{"compound": "low-cristobalite SiO₂(101) (single-silanol coverage: 4.9 nm⁻²)", "system": "band of the bend of OH bonded to Si (mixed with the Si-O stretch of OH bonded to Si; motion of the slab's own bonds; the higher in wavenumber of 2 such; 3 modes per cell) at the reacting site before the step O-SiMe3* + Si2Cl6 → O-Si(SiCl3)Cl2* + SiMe3Cl (earlier: SiMe3(NMe2) binds at O-H and loses NMe2 as HNMe2; SiCl3 = trichlorosilyl), 1.6 nm² surface cell", "method": "PBEsol", "remark": "not checked against measurements", "surface-normal component of the infrared intensity per cell [km/mol]": 40}
{"compound": "otherwise H-covered Si(001)-2×1", "system": "band of the Si-Cl stretch of Cl bonded to Si (one mode per cell) at the reacting site before the step Cl* + H* → HCl(g) (with both atoms from the first of two neighbouring top atoms that aren't dimerised (SiH-Cl and GeH-H); each site atom also has an outer H), 2.4 nm² cell", "method": "PBEsol", "remark": "not checked against measurements; rough, from few k-points", "IR band intensity per simulation cell (sum over both field directions parallel to the surface) [km/mol]": 8.6}